formula & symmetry & case & method & remark & formation enthalpy [eV atom⁻¹] & experiment \\
\hline
Au$_6$YLu & R$\bar{3}$m & - & MACE-MPA-0 (machine-learned potential) & - & -0.67 & - \\
Sc2Ge2O5 & P-3m1 & - & rVV10 & - & -2.34 & - \\
trigonal CuMgO2 & P3m1 & - & PBEsol & - & -1.56 & - \\
PbRu$_4$Si$_3$ & R3 & - & PET-OMAD-S (machine-learned potential) & - & -0.26 & - \\
hexagonal potassium bismuthide & P6$_3$/mmc & - & LDA & doubtful: it includes the strain energy of another functional's geometry & -0.43 & formation enthalpy = -54.1 kcal/mol, or -0.587 eV/atom (Na3Bi type, 298 K) \\
Zr$_2$CaPbO$_6$ & P4/mmm & - & PBEsol & - & -2.86 & - \\
Al$_8$ZrSr & C2/m & - & PBEsol & - & -0.13 & - \\
GaAl2N3 & Cm & Cm order with 44% unlike pairs & r2SCAN & - & -1.30 & - \\
Mn$_2$ReO$_6$ & P4$_2$/mnm & - & PBE+U & - & -2.01 & - \\
VTa$_2$Si$_3$C$_6$ & P3m1 & - & AM05 & doubtful: it includes the strain energy of another functional's geometry & 0.07 & - \\
PrCeH$_4$ & R$\bar{3}$m & - & PBEsol & - & -0.56 & - \\
PdPt$_3$GeSi$_3$ & Pm & - & PBEsol & - & -0.65 & - \\
Hg$_2$B$_2$O$_5$ & P$\bar{1}$ & - & PBE & - & -1.45 & - \\
CdPbSe$_2$ & R$\bar{3}$m & - & TPSS & - & -0.56 & - \\
Pd4Ni2Si3 & Amm2 & - & r²SCAN+rVV10 & - & -0.64 & - \\
vysotskite (palladium sulfide) & P4$_2$/m & - & PBE & - & -0.37 & formation enthalpy = -75 kJ/mol \\